Computed values

La<sub>4</sub>O (No. 156) by r2SCAN -> total magnetic moment per atom 0.02 Bohr magnetons per atom
Lu2BiSc(BO3)4 (P1) by r2SCAN -> cell volume per atom 11.7 Å3/atom
CsDyTe4 (P4/nbm), (001) surface by r²SCAN+rVV10 (remark: may be polar) -> γ<sub>surf</sub> 0.64 J m⁻²
FeCu<sub>7</sub>Bi<sub>24</sub>O<sub>48</sub> (No. 5) by r²SCAN+U -> elastic shear modulus 24 GPa, Young's modulus 61 GPa
AlTl<sub>4</sub>Br<sub>3</sub>Cl<sub>4</sub> (No. 173) by r²SCAN+rVV10 -> cell volume per atom 31.6 Å3/atom
Zr<sub>12</sub>Li<sub>23</sub>N<sub>23</sub> (No. 146) by r2SCAN -> cell volume per atom 10.5 Å3/atom
Mg<sub>7</sub>Bi<sub>2</sub>O<sub>10</sub> (No. 4) by r²SCAN+U -> compression modulus 95 GPa
SnSe2 (Fdd2) by r²SCAN+rVV10 -> theoretical density 4.49 g/cm³, energy relative to competing phases 84 meV per atom, cohesive energy 3.32 eV/atom [expt.: SnSe2 (P-3m1): cohesive energy = 3.03 eV per atom (heats of formation); SnSe2 (trigonal, P-3m1): density = 6.01 g/cm³]
Pd2GeSb (P21/m) by r2SCAN -> cell volume per atom 18.5 Å3/atom
Ba2Sb (I4/mmm) by r²SCAN+rVV10 -> E<sub>f</sub> -1.10 eV/atom
ordered K<sub>0.5</sub>Na<sub>0.5</sub>TaO<sub>3</sub> (No. 225), (2 1 1) slab by r2SCAN -> valence band maximum below the vacuum level 6.72 eV
ordered Zn<sub>7</sub>In<sub>0.5</sub>Ga<sub>1.5</sub>O<sub>10</sub> (No. 6) by r2SCAN -> E<sub>f</sub> -1.73 eV/atom
Sc<sub>4</sub>Ba<sub>3</sub>O<sub>9</sub> (No. 148), (10-17) slab by r²SCAN+rVV10 -> γ<sub>surf</sub> 1.32 J m⁻²
CuCaSrO<sub>2</sub>I<sub>2</sub> (No. 63) by r²SCAN+U+rVV10 -> E<sub>f</sub> -2.00 eV/atom
Rh<sub>2</sub>Ni<sub>4</sub>FeMn (No. 139) by r2SCAN -> elastic shear modulus 91 GPa, Young's modulus 238 GPa
CuCaSrH<sub>5</sub> (No. 40) by r²SCAN+rVV10 -> total magnetic moment per atom 0.00 Bohr magnetons per atom
Ir<sub>9</sub>La<sub>4</sub>B<sub>2</sub> (No. 164), (10-11) slab by r²SCAN+rVV10 -> γ<sub>surf</sub> 2.17 J m⁻²
Al<sub>3</sub>Cu<sub>2</sub>Gd<sub>3</sub>O<sub>12</sub> (No. 230) by r²SCAN+U -> elastic shear modulus 89 GPa, Young's modulus 228 GPa
GaAl4Cr2V5O18 (P-1), (001) surface by r2SCAN -> γ<sub>surf</sub> 1.41 J m⁻²
PbS (P-1) by HSE06 -> computed bandgap 1.71 eV [expt.: PbS (phase not stated): band gap = 0.4 eV (195 K)]
Zn<sub>6</sub>HgO<sub>7</sub> (No. 146) by HSEsol -> computed E<sub>g</sub> (direct) 1.56 eV, theoretical density 6.86 g/cm³, energy relative to competing phases 44 meV per atom
Al<sub>3</sub>CuTeS<sub>4</sub> (No. 1) by HSE06 -> computed E<sub>g</sub> (direct) 3.35 eV, computed band gap with SOC 3.17 eV
Cs2CaP2S6 (P21/c) by r²SCAN+rVV10 -> E<sub>f</sub> -1.23 eV/atom
kesterite CZTS by HSE06 -> computed bandgap 1.31 eV
RuZr<sub>2</sub>BaGe (No. 129) by PBEsol -> computed bandgap 0.00 eV
Al<sub>14</sub>Ga<sub>8</sub>MnMg<sub>2</sub>Sr<sub>8</sub>Li<sub>7</sub>N<sub>31</sub> (No. 1) by r2SCAN (remark: the magnetic order is undecided) -> largest local moment 3.76 μB, μ_0M_s 0.07 T, energy of the lowest non-ferromagnetic order relative to the ferromagnetic state 0.0 meV per magnetic atom
Pd<sub>6</sub>CaNa<sub>2</sub>RbB<sub>2</sub> (No. 191), face: (0 0 1) by r2SCAN -> weighted surface energy γ̄ (Wulff shape) 0.58 J m⁻², area fraction of the dominant facet family in the Wulff shape 50 %, flatness of the equilibrium crystal shape 2.03, equilibrium crystal shape (ECS) elongation 1, Wadell sphericity of the Wulff polyhedron 0.83, formation energy at a particle size of 5 nm -0.269 eV/atom
ErRh4B4 (erbium rhodium boride) (Ccce, No. 68) by r2SCAN -> theoretical density 9.98 g/cm³, energy relative to competing phases 15 meV per atom, total density of states (TDOS) at E<sub>F</sub> 0.41 per eV per atom
HfB<sub>2</sub>O<sub>5</sub> (No. 14), (0 1 1) slab by PBEsol -> γ<sub>surf</sub> 1.11 J m⁻²
Mg<sub>3</sub>S<sub>8</sub> (No. 148) by r²SCAN+rVV10 -> largest local moment 0.12 μB, μ_0M_s 0.00 T, magnitude of the spin polarization at the Fermi level 0.00 %, energy of the lowest non-ferromagnetic order relative to the ferromagnetic state -6 meV per magnetic atom
RhSiSe<sub>3</sub> (No. 148) by r²SCAN+rVV10 -> theoretical density 5.75 g/cm³, energy relative to competing phases 51 meV per atom, cohesive energy 4.25 eV/atom
Be<sub>9</sub>C<sub>3</sub>N<sub>2</sub> (No. 71) by HSE06 -> computed bandgap 2.61 eV